{"compound": "MgMn5Se6", "space_group": "#12", "method": "r2SCAN", "Mn–Se nearest-neighbor distance [angstrom]": 2.70, "Mg–Se nearest-neighbor distance [angstrom]": 2.72}
{"compound": "rubidium monofluorophosphate", "space_group": "#62", "method": "r2SCAN", "P–O nearest-neighbor distance [angstrom]": 1.51, "P–F nearest-neighbor distance [angstrom]": 1.65, "Rb–O nearest-neighbor distance [angstrom]": 2.83, "Rb–F nearest-neighbor distance [angstrom]": 2.87}
{"compound": "NdNpO4", "space_group": "#166", "method": "r2SCAN", "Np–O nearest-neighbor distance [angstrom]": 2.12, "Nd–O nearest-neighbor distance [angstrom]": 2.44}
{"compound": "HoBiCd2O6", "space_group": "#146", "method": "r2SCAN", "Bi–O nearest-neighbor distance [angstrom]": 2.10, "Ho–O nearest-neighbor distance [angstrom]": 2.20, "Cd–O nearest-neighbor distance [angstrom]": 2.22}
{"compound": "C34H28CoN4O10", "space_group": "#2", "method": "r²SCAN+rVV10", "H–O nearest-neighbor distance [angstrom]": 0.99, "H–C nearest-neighbor distance [angstrom]": 1.08, "N–H nearest-neighbor distance [angstrom]": 1.09, "C–O nearest-neighbor distance [angstrom]": 1.25, "shortest C–C distance [angstrom]": 1.34, "N–C nearest-neighbor distance [angstrom]": 1.34}
{"compound": "Ti4Co3Zn", "space_group": "Pmmm", "method": "r2SCAN", "Ti–Co nearest-neighbor distance [angstrom]": 2.55, "Ti–Zn nearest-neighbor distance [angstrom]": 2.63}
{"compound": "Ba3Ni2Zn4", "space_group": "#12", "method": "r2SCAN", "Ni–Zn nearest-neighbor distance [angstrom]": 2.46, "Ba–Zn nearest-neighbor distance [angstrom]": 3.22}
{"compound": "HoCoGa5", "space_group": "#123", "method": "r2SCAN", "Co–Ga nearest-neighbor distance [angstrom]": 2.44, "Ho–Ga nearest-neighbor distance [angstrom]": 2.95}
{"compound": "Sc2Co5NiB2", "space_group": "#127", "method": "r2SCAN", "Co–B nearest-neighbor distance [angstrom]": 2.07, "Co–Ni nearest-neighbor distance [angstrom]": 2.45, "Sc–B nearest-neighbor distance [angstrom]": 2.47}
{"compound": "LaPaV2O8", "space_group": "I-4", "method": "r2SCAN", "V–O nearest-neighbor distance [angstrom]": 1.72, "Pa–O nearest-neighbor distance [angstrom]": 2.18, "La–O nearest-neighbor distance [angstrom]": 2.45}
{"compound": "Cu3GeS4", "space_group": "#31", "method": "r2SCAN", "Ge–S nearest-neighbor distance [angstrom]": 2.25, "Cu–S nearest-neighbor distance [angstrom]": 2.26}
{"compound": "FrBrCl", "space_group": "#139", "method": "r²SCAN+rVV10", "shortest Br–Br distance [angstrom]": 2.45, "Br–Cl nearest-neighbor distance [angstrom]": 2.82, "Fr–Cl nearest-neighbor distance [angstrom]": 3.46}
{"compound": "SrPtAu11", "space_group": "#12", "method": "r2SCAN", "shortest Au–Au distance [angstrom]": 2.73, "Pt–Au nearest-neighbor distance [angstrom]": 2.78, "Sr–Au nearest-neighbor distance [angstrom]": 3.26}
{"compound": "Ca2LaNi3Pt6", "space_group": "R-3m", "method": "r2SCAN", "Ni–Pt nearest-neighbor distance [angstrom]": 2.56, "Ca–Pt nearest-neighbor distance [angstrom]": 3.08, "La–Ni nearest-neighbor distance [angstrom]": 3.11}
{"compound": "BaIn6Br8", "space_group": "#147", "method": "r²SCAN+rVV10", "In–Br nearest-neighbor distance [angstrom]": 2.95, "Ba–Br nearest-neighbor distance [angstrom]": 3.24}
{"compound": "La3YSe6", "space_group": "#14", "method": "r²SCAN+rVV10", "Y–Se nearest-neighbor distance [angstrom]": 2.79, "La–Se nearest-neighbor distance [angstrom]": 2.92}